Simulation summary

Sc3AsS2 (C2/m); BEEF-vdW; mean atomic volume 18.9 Å³/atom
PdCo4 (P-3m1); DFT (PBEsol); mean atomic volume 11.4 Å³/atom
PtTaSi (Pnma); SevenNet-0 (machine-learned potential); mean atomic volume 15.4 Å³/atom
Pb2GeTe3 (C2/m); DFT (r2SCAN); mean atomic volume 32.2 Å³/atom
GaCr2C (R-3m); DFT (PBEsol); mean atomic volume 11.0 Å³/atom
Ir3RuNb2 (P2/m); DFT (r2SCAN); mean atomic volume 15.1 Å³/atom
Co4TaNb2TiSi4 (Pmm2); DFT (PBEsol); mean atomic volume 13.1 Å³/atom
AlScGaN2P (Cm); PET-OMAD-S (machine-learned potential); mean atomic volume 14.9 Å³/atom